SiO2(101) (α-cristobalite, 4.9 single silanols/nm²), reaction Zn-O-H* + ZrCl4 → Zn-O-ZrCl3* + HCl (next cycle's ligand exchange; following O-H* + ZnMe2 → O-ZnMe* + CH4 and then O-ZnMe* + H2O → O-Zn(OH)* + CH4; the grafted Zn is bonded to one O and one OH of the surface), 1.63 nm² supercell
functional: r2SCAN+rVV10
remark: this method missed its lab check on barriers
transition-state energy above the adsorbed reactants: 1.23 eV
energy of the transition state with respect to the infinitely separated reactants: -0.67 eV
reverse energy barrier from the product state before desorption: 0.24 eV
effective activation barrier E_eff (maximum height of any state above any preceding state, desorption included): 1.47 eV